First-principles data

We ran r2SCAN shifted to the HSE06 gap on BaMoO4 (Pnma) and found that its na(589 nm) is 1.97, its index of refraction for b-polarized light (589 nm) is 1.95 and its c-axis refractive index at 589 nm is 1.94.

We ran r2SCAN+U shifted to the HSE06 gap on VP2O7 (P-1) and found that its 589 nm refractive index along an indicatrix axis inclined at 15° to b is 1.76, its refractive index at 589 nm in a direction 9° from the a axis is 1.84 and its refractive index at 589 nm at 30° to the c axis is 2.00.

When TeSeO4 (Pmmn) is calculated with r2SCAN+rVV10 shifted to the HSE06 gap, the na(589 nm) is 2.32, the index of refraction for b-polarized light (589 nm) is 2.25 and the c-axis refractive index at 589 nm is 1.95.

When Cd3O2Cl2 (P21/c) is calculated with r2SCAN shifted to the HSE06 gap, the refractive index at 589 nm in a direction 14° from the a axis is 2.02, the index of refraction for b-polarized light (589 nm) is 2.04 and the refractive index at 589 nm at 39° to the c axis is 2.06.